First-principles data

According to r2SCAN+rVV10, one Sb adatom on free-standing monolayer h-BN with a four-atom hole (one N and its three neighbours) whose 6 rim atoms are replaced by O (at the transition state for passing through) has a distortion energy of the sheet of 0.52 eV. At the r2SCAN+rVV10 level, one Cu atom on free-standing monolayer 1H-MoSe2 with a vacancy of one Mo and three of its Se neighbours (cut from the upper face) (at the transition state for passing through) shows a distortion energy of the sheet of 0.72 eV. At the r2SCAN+rVV10 level, one Pt atom on free-standing monolayer h-BN with an isolated B vacancy, rim-substituted by 3 O atoms (at the transition state for passing through) shows a distortion energy of the sheet of 5.25 eV. At the r2SCAN+rVV10 level, one Fe atom on a perfect, vacancy-free 1H-MoSe<sub>2</sub> ML sheet (freestanding) (at the transition state for passing through) shows a distortion energy of the sheet of 3.44 eV. At the r2SCAN+rVV10 level, one Mg atom on free-standing monolayer InSe with one Se vacancy in the upper face (at the transition state for passing through) shows a distortion energy of the sheet of 2.08 eV. At the r2SCAN+rVV10 level, one Co atom on free-standing monolayer 1T-ZrS2 with two S vacancies, one in each face and as close as they can be (at the transition state for passing through) shows a distortion energy of the sheet of 0.33 eV. At the r2SCAN+rVV10 level, single Zn atom on freestanding pristine monolayer GaS (at the transition state for passing through) shows a distortion energy of the sheet of 2.74 eV. According to r2SCAN+rVV10, W (single atom) / free-standing pristine 1L 1T-PtS<sub>2</sub> (at the transition state for passing through) has a distortion energy of the sheet of 6.34 eV. At the r2SCAN+rVV10 level, one Ni atom on free-standing pristine monolayer WSe<sub>2</sub> in the 1H phase, under 6% biaxial tension (at the transition state for passing through) shows a distortion energy of the sheet of 1.44 eV. At the r2SCAN+rVV10 level, one Hf atom on free-standing monolayer 1H-MoSe2 with one Se vacancy in the upper face (at the transition state for passing through) (remark: the highest hop lies on one face, not in the crossing) shows a distortion energy of the sheet of 2.02 eV. At the r2SCAN+rVV10 level, one Ag atom on free-standing monolayer 1H-MoSe2 with a vacancy of one Mo and three of its Se neighbours (cut from the upper face) (at the transition state for passing through) shows a distortion energy of the sheet of 0.74 eV. At the r2SCAN+rVV10 level, one Cr atom on a substrate-free 1T-PtS<sub>2</sub> single layer with an isolated S vacancy in the upper atomic plane of S (at the transition state for passing through) shows a distortion energy of the sheet of 3.13 eV. According to rev-vdW-DF2, single Cr atom on freestanding 1H-NbS<sub>2</sub> monolayer with one S vacancy in the top S layer (at the transition state for passing through) has a distortion energy of the sheet of 3.59 eV. At the r2SCAN+rVV10 level, one Al atom on free-standing pristine monolayer 1H-WS2 (at the transition state for passing through) shows a distortion energy of the sheet of 5.10 eV. At the r2SCAN+rVV10 level, Ti adatom on a free-standing 1T-PtSe<sub>2</sub> monolayer with a nearest-neighbour Se divacancy across the layer, one vacancy in the top and one in the bottom face (at the transition state for passing through) shows a distortion energy of the sheet of 1.48 eV. According to r2SCAN+rVV10, one Mo atom on free-standing monolayer 1T-PtSe2 with one Se vacancy in the upper face (at the transition state for passing through) has a distortion energy of the sheet of 1.03 eV. According to r2SCAN+rVV10, free-standing pristine h-BN monolayer with one Li adatom (at the transition state for passing through) has a distortion energy of the sheet of 4.75 eV. At the r2SCAN+rVV10 level, one Hf atom on free-standing monolayer 1H-MoS2 with a 21.8° tilt boundary of pentagons and heptagons, with Mo-Mo bonds (at the transition state for passing through) shows a distortion energy of the sheet of 4.19 eV. At the r2SCAN+rVV10 level, Ru adatom on free-standing h-BN monolayer containing a four-atom nanopore (one N and its three nearest neighbours) with one H attached to each of its 6 rim atoms (at the transition state for passing through) shows a distortion energy of the sheet of 1.00 eV. At the rev-vdW-DF2 level, one Cd atom on free-standing pristine monolayer 1H-TaS2 (at the transition state for passing through) shows a distortion energy of the sheet of 5.64 eV. According to r2SCAN+rVV10, one Cu atom on free-standing pristine monolayer 1H-MoS2, at 6% biaxial tension (at the transition state for passing through) has a distortion energy of the sheet of 2.57 eV. At the r2SCAN+rVV10 level, W (single atom) / free-standing pristine 1L 1T-TiS<sub>2</sub> (at the transition state for passing through) shows a distortion energy of the sheet of 5.19 eV. According to r2SCAN+rVV10, single Cu atom on freestanding pristine hexagonal bilayer SiO<sub>2</sub> (at the transition state for passing through) has a distortion energy of the sheet of 0.04 eV. According to r2SCAN+rVV10, Mo (single atom) / free-standing pristine 1L 1T-SnS<sub>2</sub> (at the transition state for passing through) has a distortion energy of the sheet of 6.67 eV.